Ge4As2Te7 (R-3m): theory against experiment

### Density
| source | value | notes |
|---|---|---|
| measured | 6.3 g/cm³ | trigonal, X-ray density |
| r²SCAN+D4 | 6.27 g/cm³ | calculated |
| r²SCAN+rVV10 | 6.3 g/cm³ | calculated |